Crystal	Space group	Case	Method	Remark	Result	observed
NbMoS4	P-6m2, #187	neutral missing S atom (next to 3 Nb), 24-atom cell, chemical potentials of the pure elements	r2SCAN+rVV10	-	formation energy 2.68 eV	-
YAlO3	Pnma	neutral O vacancy (4-fold site), 40-atom cell, from the pure elements	r2SCAN	-	formation energy 7.08 eV	-
ordered Zn0.5Cd0.5In2O4	F-43m, #216	-	mBJ	-	calculated band gap 3.19 eV	-
YCI	C2/m	-	rev-vdW-DF2	-	formation energy -1.11 eV per atom	-
Pd6Si2Ge	P3, #143	-	PBE	-	density of states within about 0.4 eV of the Fermi level 0.211 states/eV per atom	-
ordered Cs0.25K0.75Cl	R-3m, #166	-	PBE	-	bulk modulus 16 GPa	-
HfTi2N3(10-10)	P-3m1, #164	slab thickness = 5.4 Å	PBE	-	work function 4.11 eV	-
L21 Co2CrSi	-	-	r2SCAN	doubtful: the average over energy may be far from the value at the Fermi level itself, and can even change the other way	spin polarisation near the Fermi level 98.17 %	-
tetragonal SrTiO3(100)	-	slab thickness = 5.6 Å	r2SCAN+D3(BJ)-ATM	-	electron affinity 2.16 eV	SrTiO3 (Pm-3m): electron affinity 3.9 eV
Zr2TiSnS8	C2/m, #12	neutral Sn-on-S antisite (next to 1 Sn and 2 Zr), 24-atom simulation cell	LDA	-	calculated gap between filled and empty levels 0.000 eV	-
FeCoTe2(100)	Imm2, #44	slab thickness = 9.8 Å	PBEsol	-	net magnetic moment 0.41 μB per atom	-
W2MoS6	P1, #1	Ta substitutional on Mo, 1 out of 4	optB88-vdW	doubtful: it includes the strain energy of another functional's geometry	substitution energy -0.73 eV	-
ordered TiGa0.5Al0.5	Pmmm, #47	neutral missing Ga atom, 32-atom simulation cell	PBE	-	density of states within about 0.4 eV of the Fermi level 0.877 states/eV per atom	-
ordered Hf0.25Ti0.75O2	C222, #21	Cl substitutional on O (site 2 of 3), 1 out of 24	PBEsol	-	lattice constant a 5.485 Å; lattice constant b 9.721 Å; lattice constant c 5.496 Å; mean distance from the doped site to its 3 nearest neighbours 2.429 Å; change in volume per atom 2.083 %	-
Ru3Cu(11-20)	P-6m2, #187	slab thickness = 4.1 Å	PBE	-	density of states within about 0.2 eV of the Fermi level 1.525 states/eV per atom	-
Ti5SiN8	I-4, #82	neutral interstitial Li atom, 28-atom cell, chemical potentials of the pure elements	revTPSS	doubtful: it includes the strain energy of another functional's geometry	formation energy -0.43 eV	-
BaZnOS(100)	Cmcm, #63	slab thickness = 5.9 Å	revTPSS	-	ionization potential 4.60 eV	-
IrAl	R-3m, #166	-	PBE	doubtful	density of states within about 0.4 eV of the Fermi level 0.268 states/eV per atom	-
HfZrTiN3	Imm2, #44	-	PBE	-	formation energy -1.71 eV per atom	-
Zr2S2SeTe	-	neutral S vacancy (site 1 of 2) in a sheet, 36-atom cell, from the pure elements	MACE-MPA-0 (machine-learned potential)	-	formation energy 2.78 eV	-
ZrTiInN	P-6m2, #187	neutral In-on-Ti antisite, 32-atom simulation cell	r2SCAN+D3(BJ)	-	density of states within about 0.4 eV of the Fermi level 0.444 states/eV per atom	-
α-Ga2O3(0001)	R-3c, #167	slab thickness = 9.0 Å	PBEsol	-	calculated band gap 2.87 eV	bulk Ga2O3 (α, corundum, R-3c): band gap 5.1 eV
PdNi2	P-3m1, #164	-	PBE	doubtful: it includes the strain energy of another functional's geometry	formation energy 0.09 eV per atom	-
Y2Sc2AlN5	Cm, #8	Pb substitutional on Sc (site 1 of 2), dopant: Pb, 16.7%	PBE	-	net spin moment of the cell 1 μB; largest spin moment on one atom 0.187 μB	-
TaVO5(100)	Pmn2_1, #31	slab thickness = 9.4 Å	r2SCAN	-	electron affinity 4.90 eV	-
ordered CuIn0.5Ga0.5O2	P-3m1, #164	-	PBE	without LO-TO splitting	highest zone-center phonon frequency 692 cm⁻¹	-
TlNaF2(11-20)	R-3m, #166	slab thickness = 7.0 Å	PBE	-	ionization potential 5.32 eV	-
ordered AlAs0.5Sb0.5	R3m, #160	-	HSE06	-	calculated band gap 1.12 eV	-
CuAu7	Fm-3m, #225	Zn substitutional on Cu, 1 out of 4	PBE	-	density of states within about 0.4 eV of the Fermi level 0.303 states/eV per atom	-
Nb3VO8	C222, #21	-	LAK	-	density of states within about 0.4 eV of the Fermi level 0.274 states/eV per atom	-
InI	Cmcm, #63	two-dimensional (2D) nanosheet, 3L	rev-vdW-DF2	-	ionization potential 4.91 eV	-
KLaTi2O6	Amm2, #38	-	PBE	-	lattice constant a 7.857 Å; lattice constant b 5.585 Å; lattice constant c 5.606 Å	-